We ran rev-vdW-DF2 on the band of the O-H stretch of hydrogen-bonded OH bonded to two Al (the 3rd highest in wavenumber of 4 such; one mode per cell) at the reacting site after the step O-H* + (O)2HfCl2* → (O)3HfCl* + HCl (earlier: HfCl4 binds at O-H and loses Cl as HCl, then the grafted group loses Cl as HCl to another O-H) on hydroxylated α-Al2O3(0001), with 15.3 bridging OH per nm² (1.4 nm² cell) (remark: the product may have lower forms) and found that its mean length of the bonds involved in the stretch is 0.973 Å.
When the band of the symmetric Zn-O stretch of OH bonded to two Zn (one mode per cell) at the reacting site after the step O-H* + O-AlCl2* → (O)2AlCl* + HCl (earlier: AlCl3 monomer binds at O-H and loses Cl as HCl) on amorphous InGaZnO$_{4}$ surface carrying 6.9 × 10¹⁴ OH/cm² (supercell cross-section 1.2 nm²) is calculated with r²SCAN+rVV10 (remark: one small patch, and a learned potential made the glass; other bonds also changed, which the equation doesn't show; the product may have lower forms), the mean length of the bonds involved in the stretch is 1.974 Å and the Cartesian harmonic force constant k coupling the two atoms along their bond is 6.4 eV/Å².